DFT results

crystal & symmetry & system & theory & remark & substitution energy [eV] \\
\hline
La2Ir2Pt2P3 & I-4m2 & Se substituting for P (5-fold site), 1 in 12 & DFT-HSE06 & - & 1.5 \\
monoclinic BiIn$_2$SbTe$_4$ & P2/m, #10 & I incorporated on the Te sublattice ($\mathrm{I_{Te}}$) (next to 2 Bi, 3 In and 1 Sb), 1-in-16 replacement & DFT-r2SCAN & doubtful: the cells may differ in a second way, such as a distortion that only some of them made, so their differences needn't come from the stated change & 0.2 \\
tetragonal CaNi$_4$Si$_6$ & I$\bar{4}$2m, #121 & Sb incorporated on the Si sublattice ($\mathrm{Sb_{Si}}$) (8-fold site), 1-in-18 replacement & DFT-HSE06 & - & 0.8 \\
spinel zinc gallium oxide & Fd$\bar{3}$m, #227 & Sc incorporated on the Ga sublattice ($\mathrm{Sc_{Ga}}$), 1-in-8 replacement & DFT (LDA) & doubtful: it includes the strain energy of another functional's geometry & -3.6 \\
trigonal Hf$_4$Se$_8$SnTe$_2$ & P3m1, #156 & Sb incorporated on the Te sublattice ($\mathrm{Sb_{Te}}$) (site 1 of 2), 1-in-6 replacement & r²SCAN+D3(BJ) & - & 1.6 \\
tetragonal Br$_4$Rb$_2$Se & I4/mmm, #139 & Te incorporated on the Br sublattice ($\mathrm{Te_{Br}}$), 1-in-16 replacement & DFT-HSE06 & - & 1.6 \\
chalcopyrite zinc tin diarsenide & - & Mn incorporated on the Sn sublattice ($\mathrm{Mn_{Sn}}$), 1-in-10 replacement & DFT-r2SCAN & doubtful: it includes the strain energy of another functional's geometry & 0.8 \\
trigonal cesium nonachlorodibismuthate & P321, #150 & Pb incorporated on the Bi sublattice ($\mathrm{Pb_{Bi}}$), 1-in-4 replacement & PET-OMat-S (machine-learned potential) & - & 0.6 \\
monoclinic CaPt$_7$Si$_2$Sr$_2$ & C2/m, #12 & Ba incorporated on the Sr sublattice ($\mathrm{Ba_{Sr}}$), 1-in-6 replacement & r²SCAN+SOC & doubtful: it includes the strain energy of another functional's geometry & 0.4 \\
orthorhombic As$_2$GaK$_2$Li & Cmce, #64 & Pb incorporated on the Ga sublattice ($\mathrm{Pb_{Ga}}$), 1-in-4 replacement & DFT-PBEsol & - & 1.4 \\
triclinic B$_2$Ga$_2$P$_3$Sb & P1, #1 & Se incorporated on the P sublattice ($\mathrm{Se_{P}}$) (site 2 of 6), 1-in-12 replacement & PBEsol+D3(BJ) & doubtful: it includes the strain energy of another functional's geometry & 0.9 \\
tetragonal AgAlHg$_2$S$_4$ & I$\bar{4}$2m, #121 & Sb incorporated on the Hg sublattice ($\mathrm{Sb_{Hg}}$), 1-in-8 replacement & DFT-r2SCAN & - & 1.9 \\
hexagonal Au$_2$InSn$_3$ & P$\bar{6}$m2, #187 & Sb incorporated on the Sn sublattice ($\mathrm{Sb_{Sn}}$) (site 4 of 4), 1-in-18 replacement & DFT-PBEsol & doubtful & 0.2 \\
monoclinic BaO$_8$V$_3$ & P2$_1$/m, #11 & La incorporated on the Ba sublattice ($\mathrm{La_{Ba}}$), 1-in-4 replacement & DFT-r2SCAN & - & -0.1 \\
Ge2MnSe4 & R-3m & Ta substituting for Mn, 1 in 4 & PET-OMat-S (machine-learned potential) & doubtful: it includes the strain energy of another functional's geometry & -0.2 \\
AlN & Fm-3m & Mo substituting for Al, 1 in 27 & DFT-HSE06 & - & 4.0 \\
tetragonal CoFe$_6$Ni$_5$ & P4/mmm, #123 & Ir incorporated on the Co sublattice ($\mathrm{Ir_{Co}}$), 1-in-4 replacement & DFT-r2SCAN & - & -0.1 \\
tetragonal AlN$_2$Ti & I$\bar{4}$2d, #122 & Zn incorporated on the Al sublattice ($\mathrm{Zn_{Al}}$), 1-in-8 replacement & PET-OMat-S (machine-learned potential) & - & 1.4 \\
tetragonal As$_4$Be$_2$GeSn & I$\bar{4}$, #82 & Ga incorporated on the Ge sublattice ($\mathrm{Ga_{Ge}}$), 1-in-4 replacement & PET-OMat-S+D3(BJ) (machine-learned potential) & - & -0.3 \\
CrB-type ScSi & Cmcm & Fe substituting for Sc, 1 in 14 & PET-OMat-S (machine-learned potential) & - & 2.5 \\
thortveitite (scandium pyrosilicate) & - & Cr incorporated on the Si sublattice ($\mathrm{Cr_{Si}}$), 1-in-8 replacement & BEEF-vdW & doubtful: it includes the strain energy of another functional's geometry & 3.4 \\
SrZn3 & C2/m & Li substituting for Zn (site 3 of 3), 1 in 27 & DFT-PBEsol & - & 0.2 \\
hexagonal AsAuSr & P6$_3$/mmc, #194 & Ge incorporated on the As sublattice ($\mathrm{Ge_{As}}$), 1-in-8 replacement & r²SCAN+rVV10 & doubtful & 0.9 \\
orthorhombic AlAsIn$_2$N$_2$ & Imm2, #44 & Hg incorporated on the In sublattice ($\mathrm{Hg_{In}}$), 1-in-10 replacement & r²SCAN+SOC & - & 2.0 \\